First-principles data

According to PBE, the lutetium tantalum oxide LuTaO4 (space group P2/c, no. 13) (+3% (001) biaxial strain, out-of-plane dimension fixed) has an avg. in-plane stress (+ = tension) of 9.436 GPa. At the PBEsol level, the lanthanum antimonide LaSb2 (space group Cmce, no. 64) (+2.4% biaxial strain parallel to (001)) shows an avg. in-plane stress (+ = tension) of 2.448 GPa. At the PBE level, InGa3B4O12 (space group R32) (-2.4% biaxial strain in the (0001) plane) shows an avg. in-plane stress (+ = tension) of -11.50 GPa. At the PBEsol level, the Ni-Cu compound NiCu5 (space group C2/m, no. 12) (-2% biaxial strain parallel to (001)) (remark: doubtful) shows an avg. in-plane stress (+ = tension) of -8.107 GPa. According to PBE, SnGeSi4N8 (space group Pm, no. 6) (-3% biaxial strain parallel to (001)) has an avg. in-plane stress (+ = tension) of -10.55 GPa. According to PBE, ordered Sc0.8In0.2N (space group C2/m, no. 12) (+1.6% biaxial strain parallel to (001)) has an avg. in-plane stress (+ = tension) of 5.760 GPa. At the PBEsol level, GaAl4Sb5 (space group Imm2) (-2.25% biaxial strain in the (010) plane, other dimensions held) shows an avg. in-plane stress (+ = tension) of -3.184 GPa. According to PBE, the barium zirconium titanium oxide Ba2ZrTiO6 (space group P4mm, no. 99) (+3% (110) biaxial strain, out-of-plane dimension fixed) has an avg. in-plane stress (+ = tension) of 7.395 GPa.